PbCGe2Si6 [Cm] by DFT-LDA (remark: doubtful: it includes the strain energy of another functional's geometry) → ΔE_f 0.26 eV per atom
Co3PdNi4 [R3m], Au substituting for Ni (Au_Ni) (site 3 of 4), 25% Au doping by DFT-LDA → density of states within about 0.4 eV of the Fermi energy 1.308 states/eV per atom, electron spin polarization in an energy window around E_F -58.47 %, total spin moment per cell 7.018 μB, largest on-site spin moment 1.768 μB
mercury selenide [Pnma], nanosheet, 1 monolayer by rev-vdW-DF2 → electron affinity (EA) 4.11 eV
HfSn2PtSe8 [P3m1], Ga substituting for Sn (Ga_Sn) (site 1 of 2), 1 out of 6 by r²SCAN+D3(BJ) → substitution energy E_sub 0.61 eV
Sc2Pt2In [P4/mbm] by BEEF-vdW (remark: doubtful: it includes the strain energy of another functional's geometry) → ΔE_f -1.00 eV per atom
MgZn2Se3(1 0 0) surface [I-4m2], t_film = 10.1 Å by DFT (PBEsol) → ionization potential (IP) 5.82 eV
normal spinel nickel aluminate by DFT (r2SCAN) (remark: doubtful: the run may have ended in a false, metastable or unconverged electronic or spin state) → electron spin polarization in an energy window around E_F -100 %
stannite Cu2HgSiTe4, Mn substituting for Hg (Mn_Hg), 1 out of 4 by r²SCAN+rVV10 → total spin moment per cell 5 μB, largest on-site spin moment 4.482 μB
Nb2AlW12 [I4/m] by SevenNet-l3i5 (machine-learned potential) → bulk elastic modulus 283 GPa
RuIrO4(0 1 0) surface [Cmmm], t_film = 9.5 Å by LDA (VWN) → density of states within about 0.2 eV of the Fermi energy 0.576 states/eV per atom
NaAg2PS4 [I-42m] by hybrid DFT (HSE06) → ΔE_f -0.52 eV per atom
Mg4ZnSn3(1 1 0) surface [P4/mmm], t_film = 11.3 Å by hybrid DFT (HSE06) → density of states within about 0.2 eV of the Fermi energy 0.351 states/eV per atom
Co11NiZn4C2 [I4mm] by DFT (PBEsol) → ΔE_f -0.01 eV per atom
LaRuSn(0 0 1) surface [C2/m], t_film = 9.9 Å by BLYP → WF 1.99 eV
rock-salt SrO [Fm-3m], Si substituting for O, 1 in 16 by PBEsol+D3(BJ) → total spin moment per cell 2 μB, largest on-site spin moment 1.005 μB
AlGa4Sb3Se3 [Pmm2] by MS0 (remark: doubtful: it includes the strain energy of another functional's geometry) → Al5Sb3Se3–Ga5Sb3Se3 mixing energy (Pmm2 endmembers as reference) 29.91 meV atom⁻¹
15R-silicon carbide [R3m], Mo substituting for Si (Mo_Si) (site 5 of 5), 5% Mo doping by DFT (r2SCAN) → a 3.096 angstrom, length of lattice vector c 38.04 angstrom, ⟨d_NN⟩ (dopant site, 4-fold coordination) 2.027 angstrom, relative change in volume per atom 1.864 %
G-phase Ti6Co7Al16, Rh substituting for Co (Rh_Co) (site 1 of 2), 1 out of 7 by hybrid DFT (HSE06) → density of states within about 0.4 eV of the Fermi energy 0.521 states/eV per atom
IrIn2BiO8 [Cmmm], (010) surface, 3.5 Å film by DFT (PBEsol) (remark: not the ground state) → net magnetic moment μ 0.17 μB per atom
MgHg2S3 [Imm2], In substituting for Hg, 1 in 10 by DFT-LDA → substitution energy E_sub -0.10 eV
YNiAl2 [Cmcm] by r²SCAN+rVV10 → average volume per atom 17.6 A^3/atom
Ti2MoNi [P4/mmm] by DFT (r2SCAN) → density of states within about 0.4 eV of the Fermi energy 0.870 states/eV per atom
tin sesquiselenide(0 0 1) surface [Pnma], t_film = 21.4 Å by hybrid DFT (HSE06) → calculated minimum direct energy gap 0.998 eV
Pd3InAs [P1], Hg substituting for In (site 1 of 2), 1 in 6 by DFT (PBEsol) → substitution energy E_sub 0.82 eV